First-principles data

W_5/θ-TaN(0001):NH (1 ML, on the next N sites), lowest heaped or upright form by DFT (PBEsol) (remark: an idealized termination) → shortest W-W distance within the cluster 2.25 Å, shortest distance to a surface N atom 2.09 Å, net Bader charge on the cluster 2.17 e, net Hirshfeld spin moment on the cluster 0.0 μB, adhesion energy against the free cluster frozen in this shape (positive if bound) 7.63 eV
monoclinic (P21/c) Hf0.5Zr0.5O2 with Be on 3.12% of the cation sites and compensating vacancies on 1.56% of the O sites, clamped to the polar phase's (111) plane at 0% biaxial strain, in its own lowest orientation, one quasi-random Zr16Hf15BeO63 cell by DFT (r2SCAN) (remark: not checked against measurements; the monoclinic phase is strongly distorted) → calculated band gap (counting any defect levels) 4.45 eV
AlN(10-10), with one NH2 on each top Al and one H on each top N, surface Al atom (bonded to 4 N; 2.7 Å below the surface's top heavy atom; one of 6 alike) by HSE06 ΔSCF on r²SCAN+rVV10 geometries (remark: its lab check passed, but had no case like this) → core-level Al 2p3/2 binding-energy shift (relative to the substrate's own line) 0.15 eV
N* adlayer on C54-TiSi2(131) (Si/Ti termination, a < b < c), 1.11 nm² cell by rev-vdW-DF2 (remark: the surface itself rearranges; lies above a mixture of thinner and denser layers in rev-vdW-DF2) → work function (12.7 per nm²) 5.03 eV, mean Bader charge per adsorbate (12.7 per nm²) -2.06 e, work function (14.5 per nm²) 5.19 eV, mean Bader charge per adsorbate (14.5 per nm²) -2.04 e
H3PO4-mediated Sc–O bond scission in the Sc2O3 model cluster Sc(OH)2(H2O)-OSc(OH)2(H2O) in water, 3 further explicit waters, etchant at 1 mol/L, a path on which the metal first binds the new group by ωB97M-V/SMD//B3LYP-D4 (remark: this method missed its lab check; includes the metal's uptake of water; the metal may hold too few waters; forms with a further bridge, which can be much lower, were left out) → Gibbs energy of the reactant complex relative to the separated reactants (25 °C) -94.2 kJ/mol, Gibbs energy of the first transition state relative to the separated reactants (Sc-O forms, 25 °C) -90.7 kJ/mol, Gibbs energy of the intermediate relative to the separated reactants (with the bond whole and a new group other than water on the metal, 25 °C) -150.3 kJ/mol, Gibbs energy of the second transition state relative to the separated reactants (Sc-O breaks, 25 °C) -93.1 kJ/mol, Gibbs energy of the product complex relative to the separated reactants (25 °C) -101.2 kJ/mol
the reaction Si2H6* → 2 SiH3* on Mo(111) by optB88-vdW//rev-vdW-DF2 (remark: the same calculation in rev-vdW-DF2 missed its lab check; it probably has a faster way to split) → activation barrier from the adsorbed reactant 0.07 eV, energy of the transition state relative to the gas-phase reactant -1.80 eV
tetragonal (P42/nmc) ZrO2 with Si on 6.25% of the cation sites, clamped to the polar phase's (001) plane at +2% biaxial strain, in its own lowest orientation, one quasi-random Zr30Si2O64 cell by r²SCAN+rVV10 (remark: not checked against measurements; the tetragonal cell is distorted, and is tetragonal only on average) → mean optical permittivity 4.87
dissociation step *CCHCO → *CHC + *CO on the (111) facet of Rh by harmonic transition-state theory on rev-vdW-DF2 (remark: this method missed its lab check on barriers) → log10 of the forward rate constant in s⁻¹ (200 °C) 8.0, log10 of the forward rate constant in s⁻¹ (300 °C) 9.1, log10 of the forward rate constant in s⁻¹ (400 °C) 9.9, log10 of the backward rate constant in s⁻¹ (300 °C, per site at unit coverages) 2.1
C_N in free-standing monolayer h-BN by hybrid DFT (HSE06) (remark: the conduction band edge is a weakly bound state; such values missed their lab check) → transition level below conduction band (+1/0) 6.17 eV, transition level below conduction band (0/-1) 2.60 eV
dissociation step *Ir(CH2CHCH2)2 → *Ir(CH2CHCH2) + *CH2CHCH2 on the (111) facet of Ir by RPBE//rev-vdW-DF2 (remark: the saddle is mainly another motion than the bond's breaking) → activation barrier from the adsorbed reactant 0.72 eV
a shorted capacitor of polar (Pca21) HfO2 (001) between TaN(001) electrodes, 8 cation planes thick, rock-salt TaN strained to fit the film, abrupt single-domain model, polarization counted from cubic fluorite, planes counted from the interface that the polarization points away from by r²SCAN+rVV10 (remark: not checked against measurements; the electrode is strained by up to 6.4%; an electrode reconstructed) → density of states at the Fermi level in cation plane 7 0.0068 per eV per cation, density of states at the Fermi level in cation plane 8 0.084 per eV per cation
a free-standing (011) film of 3 cation layers cut from non-polar orthorhombic (Pbcn) HfO2, indexed on a 4.9 × 5.7 × 5.2 Å cell, bare by r²SCAN on r²SCAN+rVV10 geometries (remark: not checked against measurements; the film left that phase as it relaxed, and what it became depends on the search) → excess energy per surface area (mean of both faces, relative to the crystal) 1.614 J/m², energy relative to the bulk monoclinic (P21/c) phase 1363.5 meV per cation, magnitude of the difference between its faces' vacuum levels 0.00 eV
[Ce(C6H4O2)(H2O)7]+ in water, tricapped trigonal prismatic, doublet, ligand bound by 2 phenolic O; ligand, in any protonation state: catecholate by ωB97M-V/SMD//B3LYP-D4 with no outer waters → intrinsic atomic orbital charge on Ce 1.39 e, intrinsic atomic orbital charge on the catecholate ligand -1.26 e, mean intrinsic atomic orbital charge per water ligand 0.12 e, intrinsic atomic orbital charge on the most positive H 0.426 e, spin population on Ce 1.01
free-standing Al2O3(100) (θ parent phase, C2/m, thickness of 6 cation layers), indexed on a 11.8 × 2.9 × 5.6 Å cell, 2×1 cell, with 2 NH3 taken up on each face per 33 Å² cell by one-shot HSE06 on r²SCAN+rVV10 orbitals and geometries (remark: not checked against measurements; some molecules are loosely bound and turn easily; sensitive to the arrangement of H) → change in ionisation energy from the bare film (from the bulk band edge, mean of both faces) -2.07 eV
Ir(CO)(NH3) → Ir(NH3) + CO (gas phase) by CCSD(T)//ωB97X-D3(BJ) (remark: not checked against measurements) → bond dissociation energy at 0 K 3.43 eV
the reaction SiH3I* → SiH2I* + H* on Si-terminated tetragonal WSi2(112) by rev-vdW-DF2 (remark: DFT didn't follow the whole path) → Si-H distance in the transition state (breaking bond) 1.57 Å, magnitude of the transition state's imaginary frequency (rigid slab) 214 cm-1, net Bader charge on the adsorbate in the transition state -0.10 e, zero-point correction to the forward barrier -0.07 eV